Calculated properties

tetragonal (P42/nmc) Hf0.5Zr0.5O2 with Mo on 12.5% of the cation sites and compensating vacancies on 6.25% of the cation sites (stress-free, one quasi-random Zr14Hf12Mo4O64 cell) was studied in r2SCAN+rVV10 (remark: the tetragonal cell is distorted, and is tetragonal only on average), where its average effective coordination number of Mo equals 4.8, its mean bond length at Mo sites equals 1.849 angstrom, its average effective coordination number of Hf equals 6.6, its mean bond length at Hf sites equals 2.128 angstrom, its average effective coordination number of Zr equals 6.3 and its mean bond length at Zr sites equals 2.134 angstrom.